* Ir(100) slab, initially bare, with S surface coverage of 13.6 atoms per square nanometre, 1.18 nm² cell: r²SCAN+rVV10 (remark: a rebuilt layer, which a real surface needn't reach; from a provisional projection) initial-state average ICOHP of the back bonds to Ir left unbroken, for surface Ir that gains 2 added S neighbors -1.57 eV, mean ICOHP of the intact Ir–Ir back bonds after modification, for surface Ir bonded to 2 added S -1.33 eV